Within r²SCAN (VASP, relaxed), P in a void of the film (site 1, with 1 Ti, 2 Ge and 4 Si as neighbours) at a contact of amorphous Ti0.50(Si,Ge)0.50 on Si0.5Ge0.5, sample 14 is found to have a bulk-to-site segregation energy of 1.02 eV, a change in electron Schottky barrier height of 0.019 eV and an extra volume due to the impurity atom of 11.6 Å^3. a-Ti$_{0.50}$Si$_{0.50}$/Si interface model 22 with B_Si in plane 4 (site 2, 4 Si in the first shell) was studied in HSE06 + SOC, where its bulk-to-site segregation energy equals -0.46 eV and its change in electron Schottky barrier height equals 0.930 eV.